Formula  Symmetry  Case  Functional  Remark  Result
SnHgS2  P-1  (100) surface, 7.5 Å film  HISS  doubtful  work function Φ 5.08 eV
Pb7Se6Te  C2/m  -  r²SCAN  -  enthalpy of formation -0.65 eV per atom
wolframite-type NiMoO4  P2/c  Rh substituting for Mo, 1 in 8  r²SCAN+rVV10  not the ground state  net μ_spin per cell 17 Bohr magnetons; largest single-site spin moment (m_max) 1.633 Bohr magnetons
Ba2Ag2Sn  C2/c  -  PBEsol  without LO-TO splitting  maximum zone-center phonon frequency (no LO-TO splitting) 123 1/cm
ScTiAl6  P4/mmm  neutral Ti vacancy, 64-atom cell, from the pure elements  r²SCAN  -  formation energy 1.55 eV
V4GeSe8  F-43m  Sb_Ge, 1 of 4 replaced  r²SCAN  -  electronic DOS in a window of about ±0.4 eV centered on the Fermi energy 0.356 states/eV per atom; spin polarisation near the Fermi level 72.35 %; net μ_spin per cell 29 Bohr magnetons; largest single-site spin moment (m_max) 1.926 Bohr magnetons
Ag2SiTe3  Cmc21  (010) surface, 3.8 Å film  r²SCAN  -  E_vac − E_VBM 5.29 eV
B2 MnPd  Pm-3m  Nb substituting for Pd, 1 in 16  BEEF-vdW  doubtful: it includes the strain energy of another functional's geometry  ΔE_sub 1.70 eV
InGa3N2As2  Cmm2  neutral V_Ga (site 2 of 2), 32-atom cell, μi = μi(pure element)  HSE06  doubtful: it includes the strain energy of another functional's geometry  formation energy 1.02 eV
TiNb2Ga2  -  (100) film, thickness ≈ 14 Å, indices referred to the ordered cell  PBEsol  doubtful: the cells may be in different spin or electronic states, so their differences needn't come from the stated change  work function Φ 3.99 eV
Ta2MoZn  P4/mmm  neutral V_Zn, periodic cell with 32 atoms  r²SCAN  -  electronic DOS in a window of about ±0.4 eV centered on the Fermi energy 0.520 states/eV per atom
Cs3CoH6  Fm-3m  -  MS-B86bl  doubtful: it includes the strain energy of another functional's geometry  enthalpy of formation -0.14 eV per atom